First-principles data

When a (100) slab of OsCs2Cl5Br (I4mm, No. 107) (10.9 Å thick layer) is calculated with r2SCAN meta-GGA, the total magnetic moment per atom is 0.2 Bohr magnetons per atom. We ran PBEsol+SOC on a (10-10) slab of Ga2Ni3Mn (P-3m1, No. 164) (3.5 Å thick layer) and found that its total magnetic moment per atom is 0.7 Bohr magnetons per atom. We ran DFT-LDA on an isolated sheet of Sn3V2Se10 (C2/m, No. 12) (1-layer slab) and found that its total magnetic moment per atom is 0.1 Bohr magnetons per atom. When a film with its surfaces parallel to the (110) planes of Ni2PtFe3 (~7 Å thick, indexed on the ordered crystal's axes, outermost Fe replaced by W) is calculated with HSE06 hybrid DFT, the total magnetic moment per atom is 0.6 Bohr magnetons per atom. We ran WC on MnO (P4_2/mmc, No. 131) and found that its total magnetic moment per atom is 1.8 Bohr magnetons per atom. We ran r2SCAN meta-GGA on a (110) slab of VTmO4 (I4_1/amd, No. 141) (7.5 Å thick layer) (remark: doubtful: the cell isn't fully relaxed) and found that its total magnetic moment per atom is 0.3 Bohr magnetons per atom. When a (110) slab of Co3FeGe (Cmcm, No. 63) (7.6 Å thick layer) is calculated with GGA-PBEsol, the total magnetic moment per atom is 1.3 Bohr magnetons per atom. We ran optPBE-vdW on the (110) surface of TaRhCoZn (F-43m) (8.5 Å film) and found that its total magnetic moment per atom is 0.0 Bohr magnetons per atom. We ran HSE06 hybrid DFT on Mn4PSb2As (Pm, No. 6) and found that its total magnetic moment per atom is 1.5 Bohr magnetons per atom. We ran GGA-PBEsol on a (100) slab of Pt2CoCr (I4/mmm, No. 139) (5.6 Å thick layer) (remark: not the ground state) and found that its total magnetic moment per atom is 1.1 Bohr magnetons per atom. We ran r2SCAN meta-GGA on a (100) slab of Ni6PdPt2 (P4_2/mnm, No. 136) (11.5 Å thick layer) and found that its total magnetic moment per atom is 0.7 Bohr magnetons per atom. When a (110) slab of VCoO4 (Cmcm, No. 63) (13.5 Å thick layer) is calculated with GGA-PBEsol, the total magnetic moment per atom is 0.1 Bohr magnetons per atom. When V3CrFe10 (Amm2) is calculated with GGA-PBEsol, the total magnetic moment per atom is 1.3 Bohr magnetons per atom. When PtNi2Co8 (C2/m, No. 12) is calculated with r2SCAN meta-GGA, the total magnetic moment per atom is 1.5 Bohr magnetons per atom. When a (001) slab of VHfO4 (P2_1/c, No. 14) (14.6 Å thick layer) is calculated with HISS, the total magnetic moment per atom is 0.2 Bohr magnetons per atom. We ran PBEsol+SOC on a (100) slab of GdLiO2 (Pnma, No. 62) (11.3 Å thick layer) and found that its total magnetic moment per atom is 1.7 Bohr magnetons per atom. When an isolated sheet of OsO2Cl2 (I4/mmm, No. 139) (1-layer slab) is calculated with r²SCAN+D3(BJ) (remark: doubtful), the total magnetic moment per atom is 0.2 Bohr magnetons per atom. When a (110) slab of CoCr2Ge (F-43m, No. 216) (8.1 Å thick layer) is calculated with GGA-PBEsol (remark: doubtful), the total magnetic moment per atom is 0.0 Bohr magnetons per atom. We ran GGA-PBEsol on ZnMn2O6 (P-31m, No. 162) and found that its total magnetic moment per atom is 0.4 Bohr magnetons per atom. When a (010) slab of double perovskite NiMnIn2O6 (10.6 Å thick layer) is calculated with GGA-PBEsol, the total magnetic moment per atom is 0.5 Bohr magnetons per atom. When a (010) slab of TmNaS2O8 (P2_1/m, No. 11) (6.9 Å thick layer) is calculated with HISS, the total magnetic moment per atom is 0.2 Bohr magnetons per atom. When a (110) slab of AlFe2Si (P4/mmm, No. 123) (3.9 Å thick layer) is calculated with r²SCAN+SOC, the total magnetic moment per atom is 1.2 Bohr magnetons per atom. When a (100) slab of Al3Co4Ta (I4/mmm, No. 139) (10.2 Å thick layer) is calculated with HSE12, the total magnetic moment per atom is 0.5 Bohr magnetons per atom. When a (110) slab of CoIrGe2 (P4/mmm, No. 123) (4.1 Å thick layer) is calculated with r2SCAN meta-GGA, the total magnetic moment per atom is 0.4 Bohr magnetons per atom. We ran r2SCAN meta-GGA on a (10-10) slab of CuCoRu (P-3m1, No. 164) (6.7 Å thick layer) and found that its total magnetic moment per atom is 0.8 Bohr magnetons per atom. When a film with its surfaces parallel to the (010) planes of MnB4 (ca. 11 Å thick, outermost boron exchanged for carbon) is calculated with HISS (remark: doubtful), the total magnetic moment per atom is 0.3 Bohr magnetons per atom. We ran r²SCAN+rVV10 on HMnCl3 (P-1, No. 2) (remark: not the ground state) and found that its total magnetic moment per atom is 1.0 Bohr magnetons per atom. We ran DFT-LDA on an isolated sheet of VTaSnS6 (Cm, No. 8) (1-layer slab) and found that its total magnetic moment per atom is 0.2 Bohr magnetons per atom. When MnCoFe3Ni3 (I4mm) is calculated with HSE06 hybrid DFT, the total magnetic moment per atom is 2.1 Bohr magnetons per atom. When Al5CoMn4 (P4/mmm, No. 123) is calculated with r2SCAN meta-GGA, the total magnetic moment per atom is 1.0 Bohr magnetons per atom. When a (100) slab of Ni5CoRh4 (C2/m, No. 12) (12.8 Å thick layer) is calculated with r²SCAN+rVV10, the total magnetic moment per atom is 1.1 Bohr magnetons per atom. We ran HSE12s on an isolated sheet of CoCr3Te8 (C2/m, No. 12) (1-layer slab) and found that its total magnetic moment per atom is 0.7 Bohr magnetons per atom.